## CaHK3O8P2 (C2/m, No. 12), (001)-oriented surface, another termination
r2SCAN results
remark: may be polar
surface formation energy: 1.57 J m⁻²

## Bi2CuO10SbTe2 (P-1, No. 2), (110)-oriented surface
r2SCAN results
surface formation energy: 0.30 J m⁻²

## C17Si15 (P-42m, No. 111), (110)-oriented surface
r2SCAN results
surface formation energy: 3.14 J m⁻²

## BBe2N4P (I-4, No. 82), (213)-oriented surface
r2SCAN results
surface formation energy: 2.97 J m⁻²

## ordered Hf0.5Zr0.5O2 (P21/c, No. 14), (001)-oriented surface
r2SCAN+rVV10 results
surface formation energy: 1.74 J m⁻²

## CaCs2H5Na (I4mm, No. 107), (101)-oriented surface
r2SCAN+rVV10 results
remark: perhaps lowered by a distortion
surface formation energy: 0.39 J m⁻²

## CuPd2Te2 (C2, No. 5), (22-1)-oriented surface
r2SCAN results
surface formation energy: 0.49 J m⁻²

## olivine-type LiO4ScSi, (121)-oriented surface
r2SCAN results
surface formation energy: 1.27 J m⁻²

## Al2PbS3 (P-3m1, No. 164), (0001)-oriented surface
r2SCAN results
surface formation energy: 0.03 J m⁻²

## inverse perovskite NPbSr3, (111)-oriented surface
r2SCAN results
remark: perhaps lowered by a distortion
surface formation energy: 0.63 J m⁻²

## CaGa3Ni (I4mm, No. 107), (100)-oriented surface, NM calculation
r2SCAN results
surface formation energy: 1.10 J m⁻²

## orthorhombic B12C2Mg, (101)-oriented surface
r2SCAN results
surface formation energy: 2.60 J m⁻²

## BaLaLuO3RuSi (P4/nmm, No. 129), (001)-oriented surface
r2SCAN results
surface formation energy: 0.72 J m⁻²

## Cu3NbO4 (I-42m, No. 121), (110)-oriented surface, another termination
r2SCAN results
remark: perhaps lowered by a distortion
surface formation energy: 0.52 J m⁻²

## IrPSi (Pmn21, No. 31), (010)-oriented surface
r2SCAN results
surface formation energy: 1.43 J m⁻²

## AgAu6Cu4Pd (Pmmm, No. 47), (113)-oriented surface
r2SCAN results
surface formation energy: 1.13 J m⁻²

## S3Ti (P21/m, No. 11), (100)-oriented surface
r2SCAN+rVV10 results
surface formation energy: 0.35 J m⁻²

## Sc2CO (R-3m), (10-17) surface
r2SCAN results
surface formation energy: 1.58 J m⁻²

## Re3VZr2 (R-3m, No. 166), (20-25)-oriented surface
r2SCAN results
surface formation energy: 3.02 J m⁻²

## Mo2Tc2Ti3 (I4/mmm, No. 139), (105)-oriented surface
r2SCAN results
surface formation energy: 2.75 J m⁻²

## Ba2CaCsGe4 (Pmmn, No. 59), (001)-oriented surface
r2SCAN results
surface formation energy: 0.07 J m⁻²

## BiH2LiO4 (P21/c, No. 14), (011)-oriented surface
r2SCAN+D4 results
surface formation energy: 0.71 J m⁻²

## CsPaSc2As2Te2 (R-3m), (0001) surface
r2SCAN results
surface formation energy: 0.37 J m⁻²

## Bi6CuNi (Pmn21, No. 31), (010)-oriented surface, NM calculation
r2SCAN results
surface formation energy: 0.19 J m⁻²